Calculated properties

r²SCAN gives a Ga atom (bonded to 5 O; 1.99 Å from the defect) at an O vacancy with two H 2.7 and 4.2 Å away (charge +2; as one H on metal and a hydroxyl; the missing O was bonded to 3 Ga; the metals nearest to the vacant site are Ga at 2.0 Å, Ga at 2.1 Å, Ga at 2.4 Å, Ga at 2.8 Å and Ga at 3.4 Å) in amorphous Ga-Zn oxide (Ga:Zn = 5:1) (remark: such values missed their lab check; a learned potential made the glass) a ⁷¹Ga C_Q of -10.8 MHz and an EFG tensor asymmetry of 0.45.

LAK on r2SCAN geometries gives a Ga atom (bonded to 4 O at 1.82 to 1.84 Å) in amorphous In-Ga-O with In:Ga = 1:1 (non-defective cell, melt-quench realization 6) (remark: such values missed their lab check; a learned potential made the glass) a ⁷¹Ga C_Q of 11.3 MHz.

HSE06 on r2SCAN geometries predicts that a Ga atom (bonded to 4 O; 3.93 Å from the defect) at interstitial H (charge -1; as a hydroxyl; nearest metals Zn at 2.5 Å, Ga at 2.5 Å, Ga at 2.6 Å, Zn at 2.9 Å and Ga at 3.1 Å) in amorphous indium gallium zinc oxide with an atomic ratio of In:Ga:Zn = 1:2:1 (remark: such values missed their lab check; a learned potential made the glass; it may ionize in a larger cell; metals trap two of the electrons, and in HSE06 such forms are almost never as stable as charge +1; includes a lasting rearrangement of the glass) has a ⁷¹Ga C_Q of 19.2 MHz.

LAK on r2SCAN geometries gives a Ga atom (bonded to 5 O; 3.96 Å from the defect) at an O vacancy holding one H (charge -1; as H on metal; the missing O was bonded to 1 In and 2 Ga; nearest metals In at 1.9 Å, Ga at 2.0 Å, Ga at 2.8 Å, Ga at 3.5 Å and Ga at 3.6 Å) in amorphous In-Ga-O with In:Ga = 1:5 (remark: such values missed their lab check; a learned potential made the glass; it may ionize in a larger cell; metals trap two of the electrons, and in HSE06 such forms are almost never as stable as charge +1) a ⁷¹Ga C_Q of 13.0 MHz.

LAK on r2SCAN geometries predicts that a Ga atom (bonded to 5 O at 1.86 to 2.04 Å) in amorphous Ga2O3 (defect-free, quenched sample 7) (remark: such values missed their lab check; a learned potential made the glass) has a ⁷¹Ga C_Q of -27.3 MHz.

LAK on r2SCAN geometries gives a Ga atom (bonded to 5 O; to 4 O without the defect; 2.66 Å from the defect) at interstitial H (charge -1; as a hydroxyl; nearest metals Ga at 2.5 Å, Ga at 2.7 Å, In at 2.7 Å, In at 2.7 Å and Zn at 2.8 Å) in amorphous indium gallium zinc oxide with an atomic ratio of In:Ga:Zn = 1:4:1 (remark: such values missed their lab check; a learned potential made the glass; metals trap two of the electrons, and in HSE06 such forms are almost never as stable as charge +1; includes a lasting rearrangement of the glass; the sign means little, as η is near 1) a ⁷¹Ga C_Q of -15.3 MHz.

r2SCAN with semicore states gives a Ga atom (bonded to 4 O at 1.84 to 1.87 Å) in amorphous indium gallium zinc oxide with an atomic ratio of In:Ga:Zn = 3:2:1 (non-defective cell, melt-quench realization 8) (remark: such values missed their lab check; a learned potential made the glass) a ⁷¹Ga C_Q of 9.9 MHz.

HSE06 on r2SCAN geometries predicts that a Ga atom (bonded to 4 O; 3.14 Å from the defect) at interstitial H (charge -1; as a hydroxyl; nearest metals Ga at 2.5 Å, Ga at 2.6 Å, In at 2.8 Å, In at 3.0 Å and In at 3.1 Å) in amorphous In-Ga oxide (In:Ga = 1:2) (remark: such values missed their lab check; a learned potential made the glass; metals trap two of the electrons, and in HSE06 such forms are almost never as stable as charge +1; includes a lasting rearrangement of the glass) has a ⁷¹Ga C_Q of 14.1 MHz.

LAK on r2SCAN geometries predicts that a Ga atom (bonded to 4 O at 1.83 to 1.87 Å) (the 2nd highest in coupling of 3 such) in amorphous Ga-Zn-O with Ga:Zn = 2:1 (non-defective cell, melt-quench realization 4) (remark: such values missed their lab check; a learned potential made the glass) has a ⁷¹Ga C_Q of 11.2 MHz.

r2SCAN with semicore states gives a Ga atom (bonded to 5 O at 1.87 to 2.04 Å) in amorphous In-Ga-O with In:Ga = 2:1 (non-defective cell, melt-quench realization 6) (remark: such values missed their lab check; a learned potential made the glass) a ⁷¹Ga C_Q of 10.0 MHz.

LAK on r2SCAN geometries predicts that a Ga atom (bonded to 5 O; 2.40 Å from the defect) at an O vacancy holding two H (charge +2; as one H on metal and a hydroxyl; the missing O was bonded to 3 In and 1 Ga; nearest metals Ga at 2.0 Å, In at 2.1 Å, In at 2.2 Å, In at 2.4 Å and In at 3.6 Å) in amorphous In-Ga-O with In:Ga = 3:1 (remark: such values missed their lab check; a learned potential made the glass) has a ⁷¹Ga C_Q of 11.8 MHz.

r²SCAN predicts that a Ga atom (bonded to 4 O; 2.28 Å from the defect) at an O vacancy (charge +2; the missing O was bonded to 1 In, 2 Ga and 1 Zn; nearest metals Zn at 2.2 Å, Ga at 2.3 Å, Ga at 2.3 Å, In at 2.5 Å and Ga at 3.3 Å) in amorphous indium gallium zinc oxide with an atomic ratio of In:Ga:Zn = 2:3:1 (remark: such values missed their lab check; a learned potential made the glass; includes a lasting rearrangement of the glass) has a ⁷¹Ga C_Q of -16.7 MHz and an EFG tensor asymmetry of 0.10.

LAK on r2SCAN geometries gives a Ga atom (bonded to 4 O; 3.00 Å from the defect) at interstitial H (charge -1; as H on metal; nearest metals Zn at 1.7 Å, Zn at 1.7 Å, Ga at 2.6 Å, Ga at 3.0 Å and Zn at 3.4 Å) in amorphous Ga-Zn-O with Ga:Zn = 1:1 (remark: such values missed their lab check; a learned potential made the glass; the structure isn't a minimum in HSE06; usually not the lowest form at this charge) a ⁷¹Ga C_Q of -23.9 MHz.

HSE06 on r2SCAN geometries predicts that a Ga atom (bonded to 4 O; 3.07 Å from the defect) at an O vacancy holding one H (charge -1; as H on metal; the missing O was bonded to 1 Ga and 3 Zn; nearest metals Zn at 1.8 Å, Zn at 1.9 Å, Zn at 1.9 Å, Ga at 2.3 Å and Zn at 3.2 Å) in amorphous Ga-Zn-O with Ga:Zn = 1:2 (remark: such values missed their lab check; a learned potential made the glass; metals trap two of the electrons, and in HSE06 such forms are almost never as stable as charge +1; the sign means little, as η is near 1) has a ⁷¹Ga C_Q of 7.4 MHz.

r²SCAN predicts that a Ga atom (bonded to 4 O; 3.92 Å from the defect) at an O vacancy (charge 0; the missing O was bonded to 1 In, 1 Ga and 2 Zn; nearest metals In at 1.5 Å, Zn at 1.8 Å, Ga at 2.0 Å, Zn at 2.5 Å and Ga at 3.6 Å) in amorphous indium gallium zinc oxide with an atomic ratio of In:Ga:Zn = 1:3:2 (remark: such values missed their lab check; a learned potential made the glass) has a ⁷¹Ga C_Q of 18.7 MHz and an EFG tensor asymmetry of 0.05.

HSE06 on r2SCAN geometries gives a Ga atom (neighbours O at 1.83, 1.84 and 1.86 Å; H at 1.54 Å; nearest metal In at 2.94 Å; 1.54 Å from the defect) at an O vacancy with one H 3.4 Å away (charge -1; as H on metal; the missing O was bonded to 2 In, 1 Ga and 1 Zn; the metals nearest to the vacant site are In at 1.9 Å, In at 1.9 Å, In at 2.5 Å, Zn at 2.5 Å and Ga at 3.3 Å) in amorphous indium gallium zinc oxide with an atomic ratio of In:Ga:Zn = 3:1:1 (remark: such values missed their lab check; a learned potential made the glass; metals trap two of the electrons, and in HSE06 such forms are almost never as stable as charge +1; the sign means little, as η is near 1) a ⁷¹Ga C_Q of 19.1 MHz and an EFG tensor asymmetry of 0.89.